According to r2SCAN+rVV10, Au2Bi3 in P63/mmc has an atomic volume of 27 Å^3/atom. At the a search for surface states (r2SCAN) level, strontium zirconium oxide (Sr<sub>3</sub>Zr<sub>2</sub>O<sub>7</sub>) in No. 68 shows a calculated extension of filled surface states into the gap from the valence band edge of 0.00 eV.